## TbPdGa [Pnma]
DFT-r2SCAN results
interband ε2 (0.5 eV): 78
interband ε2 (0.75 eV): 62
interband ε2 (1 eV): 41
interband ε2 (1.25 eV): 31
interband ε2 (1.5 eV): 20
interband ε2 (2 eV): 13

## Mn2NbGa [P4/mmm, No. 123]
DFT-r2SCAN results
interband ε2 (0.5 eV): 44
interband ε2 (0.75 eV): 34
interband ε2 (1 eV): 27
interband ε2 (1.25 eV): 21
interband ε2 (1.5 eV): 17
interband ε2 (2 eV): 19

## SrCaMg [I4mm]
DFT-r2SCAN results
interband ε2 (0.5 eV): 44
interband ε2 (0.75 eV): 27
interband ε2 (1 eV): 21
interband ε2 (1.25 eV): 17
interband ε2 (1.5 eV): 8.0
interband ε2 (2 eV): 4.8

## BaAlGe [P-6m2]
DFT-r2SCAN results
interband ε2 (3 eV): 13
interband ε2 (5 eV): 7.9